{"compound": "niobium cobalt boride NbCo3B2", "space_group": "P6/mmm, hexagonal", "method": "DFT (PBEsol)", "C33 [GPa]": 464.2, "C44 [GPa]": 203.4, "Poisson's ratio (Voigt–Reuss–Hill average)": 0.252, "longitudinal sound velocity vl (polycrystalline) [km s⁻¹]": 7.951, "aggregate shear-wave velocity VS [km s⁻¹]": 4.577, "θD from elastic constants [K]": 711.3}
{"compound": "BaOsF6", "space_group": "R-3m", "system": "at 2.5 GPa", "method": "r2SCAN meta-GGA", "mean atomic volume [Å^3/atom]": 14.2}
{"compound": "SeO2", "space_group": "P212121, orthorhombic", "method": "HSE06+D3", "remark": "doubtful: two programs disagree under rev-vdW-DF2", "lattice parameter b [Å]": 5.225}
{"compound": "CrSeS", "space_group": "P3m1, trigonal", "system": "in the VSeS lattice", "method": "DFT-LDA", "magnetic moment per atom [μB per atom]": 0.50}
{"compound": "MgHfPtZn intermetallic", "space_group": "F-43m, cubic", "method": "DFT (PBEsol)", "electronic DOS in a window of about ±0.4 eV centered on the Fermi energy [states/eV per atom]": 0.393}
{"compound": "NiAs-type BaO", "space_group": "P63/mmc", "system": "on the lattice of RaO", "method": "r2SCAN+SOC", "electron effective mass m* [m_0]": 0.62, "experiment": "unstrained BaO (phase not stated): electron mass 0.59 m_e (600 K, Hall mobility)"}
{"compound": "SiCl2F3At", "space_group": "Cmce, orthorhombic", "system": "P = 0.5 GPa", "method": "r2SCAN+D3(BJ)-ATM", "mh* (harmonic average over directions) [m_0]": 1.221}
{"compound": "C12H8AgN5O3", "space_group": "C2", "system": "at 4 GPa", "method": "HSE06+D3(BJ)", "calculated lowest direct bandgap [eV]": 2.958}